Calculated properties

Task: estimate the r2SCAN meta-GGA result for Ga2 Sn1 Zn2 (I4/mmm).
Answer: Zn 3d PDOS at E_F (states/eV/Zn atom) 0.013, Ga 4s PDOS at E_F (states/eV/Ga atom) 0.10, Ga 4p PDOS at E_F (states/eV/Ga atom) 0.32, Sn 5s PDOS at E_F (states/eV/Sn atom) 0.089 and Sn 5p PDOS at E_F (states/eV/Sn atom) 0.52

Q: What does r2SCAN meta-GGA give for Ir2 Rh1 Si2 (P-3m1)?
A: The Rh 4d PDOS at E_F (states/eV/Rh atom) is 0.17, the Ir 5d PDOS at E_F (states/eV/Ir atom) is 0.23 and the Si 3p PDOS at E_F (states/eV/Si atom) is 0.078.